diamond cubic Si, Fe substitutional, charge +1, spin 3/2, about Cs symmetry, nucleus: Fe with 4 Si at 2.36 to 2.43 Å, part of the defect and with the most spin; r2SCAN on HSE06 geometries (remark: not fully relaxed; another electronic state than HSE06's; may be spin-contaminated; sensitive to the k-mesh); net spin on the atom (in its Voronoi cell): 3.165 electrons
gas-phase reaction RuCp2 + SiF(OSiH3)3 → RuCpF + Si(OSiH3)3(cyclo[CHCHCHCHCH]), second reactant: a molecular model of a fluoride; surface modeled: silica; ωB97M-V//ωB97X-D3(BJ) (remark: not checked against measurements); reaction enthalpy at 298 K: 372.8 kJ/mol; Gibbs energy of reaction at 100 °C and 1 bar: 355.2 kJ/mol; Gibbs energy of reaction at 200 °C and 1 bar: 350.7 kJ/mol; Gibbs energy of reaction at 300 °C and 1 bar: 346.2 kJ/mol; Gibbs energy of reaction at 400 °C and 1 bar: 341.7 kJ/mol